{"compound": "In₆NPAs₄", "space_group": "Pm, monoclinic", "system": "neutral indium monovacancy (V(In)) (site 1 of 6), 24 atoms/cell", "method": "r²SCAN", "remark": "doubtful: the moment doesn't fit the electron count, so bands are partly filled on this k-mesh", "total magnetization of the cell [μ_B]": 0.778, "largest atomic spin magnetic moment [μ_B]": 0.266}
{"compound": "double perovskite Sr₂AlNbO₆", "system": "sodium substitutional on aluminum (Na(Al)), 1/4 substitution", "method": "PBEsol", "remark": "doubtful: the moment doesn't fit the electron count, so bands are partly filled on this k-mesh", "total magnetization of the cell [μ_B]": 1.817, "largest atomic spin magnetic moment [μ_B]": 0.271}
{"compound": "Y₂ScAlN₄", "space_group": "I4̄, tetragonal", "system": "oxygen substitutional on nitrogen (O(N)), with 25% oxygen", "method": "PBEsol", "total magnetization of the cell [μ_B]": 0.974, "largest atomic spin magnetic moment [μ_B]": 0.226}
{"compound": "CsFeF₄", "space_group": "P4/nmm, tetragonal", "system": "neutral cesium monovacancy (V(Cs)) (site 1 of 2), 24 atoms/cell", "method": "PBEsol+SOC", "remark": "not the ground state; doubtful: the moment doesn't fit the electron count, so bands are partly filled on this k-mesh", "total magnetization of the cell [μ_B]": 18.76, "largest atomic spin magnetic moment [μ_B]": 3.919, "highest atom-resolved orbital moment m_L in absolute value [μ_B]": 0.020}